Calculated properties

Cu2W3Ta (Cmmm, #65)
functional: optB88-vdW
density of states within about 0.2 eV of the Fermi energy: 0.679 states/eV per atom

Al2Ga4PSb5 (R3, #146), (10-10) biaxial strain, ε = -4.5%
functional: HSE06
c-axis lattice parameter: 20.07 Å
D_calc: 5.216 g cm⁻³
average nearest-neighbor distance ⟨dNN⟩: 2.490 Å
shortest Sb–X distance (X in the first shell): 2.565 Å
first-shell Sb bond distance (max.): 2.685 Å
relative change in the (10-10) interplanar spacing: 3.215 %

LiCa2RuO6 (I4/m), +1.6% uniaxial strain along [110], other dimensions held
functional: GGA-PBEsol
net magnetic moment μ: 0.07 μ_B/atom

Pb2HfBaO6 (F-43m, #216)
functional: r2SCAN+rVV10
calculated direct gap Eg,dir: 3.028 eV